Calculated properties

According to GGA-PBEsol, cristobalite-type BAsO4 (+1.5% biaxial (110) strain at constant perpendicular cell length) has an E_strain of 1.751 meV atom⁻¹ and a mean in-plane stress (negative in compression) of 2.063 GPa. At the vdW-DF-cx level, Hf1 Mo1 O4 [P4/mmm] (remark: not the ground state) shows a maximum local spin moment of 1.682 μB. At the r²SCAN level, Ba1 Mn2 P2 [I4/mmm] shows a net spin moment of 0.68 Bohr magnetons per atom. At the GGA-PBEsol level, Al3 As2 P1 [Cmc21] (+3% strain along [010], no Poisson relaxation) shows a lowest zone-centre optic mode frequency (negative when imaginary) of 75.79 cm-1, a direction-averaged optical dielectric constant of 9.281 and an isotropically averaged refractive index n(λ → ∞) of 3.046. According to GW (G0W0@LDA), alpha-CsPbI3 [Pm-3m] has a calculated smallest direct gap of 1.982 eV. At the optB88-vdW level, Pt3 Se10 Ti2 [P-3m1] (+1.2% (0001) biaxial strain) (remark: doubtful) shows a near-Fermi-level density of states (DOS, window half-width ≈ 0.4 eV) of 0.306 states/eV per atom. At the GGA-PBEsol level, O6 Pb1 Ru2 Sr1 [Amm2] (constrained to the BaSrRu2O6 lattice) shows an average nearest-neighbour interatomic distance of 2.104 Å and a Pb-site bond length averaged over the 8 nearest neighbours of 2.600 Å. At the DFT-LDA level, Fe3Co3Si2 [R3m] (-4.5% biaxial strain in the (0001) plane, other dimensions held) shows a calculated band gap of 0.00 eV. According to GW (G0W0@PBEsol), ordered Ge0.5Si0.5C [P3m1] (+2% (0001) biaxial strain) has a calculated smallest direct gap of 3.881 eV. At the r²SCAN+D3(BJ) level, C1 O2 [P6422] shows a calculated smallest direct gap of 7.060 eV. At the DFT-LDA level, beta-Ag2Te [P21/c] (-1.5% (001) biaxial strain) shows a near-Fermi-level density of states (DOS, window half-width ≈ 0.4 eV) of 0.153 states/eV per atom. At the GGA-PBEsol level, Co1 Ni3 Si8 [Cmmm] shows a V/N of 12.8 Å^3/atom. According to GGA-PBE, Co3 Ge1 Mo1 Si3 [R3] has an enthalpy of formation of -0.34 eV atom⁻¹. According to GGA-PBE, ordered In0.25Al0.75Sb0.5As0.5 [Amm2] has an enthalpy of formation of -0.25 eV atom⁻¹. At the RPBE level, CoPdSn4 [P4/mmm] shows a V/N of 22.4 Å^3/atom. At the GGA-PBE level, Fe1 O6 Ru1 Sb2 [C2/m] (external pressure of 5 GPa) shows a unit-cell edge length a of 5.805 Å, a unit cell dimension b of 5.318 Å, a unit-cell edge length c of 7.969 Å, a ρ of 6.702 g/cc, an average nearest-neighbour interatomic distance of 1.986 Å and a shortest Fe–neighbor distance in the first coordination shell of 1.968 Å.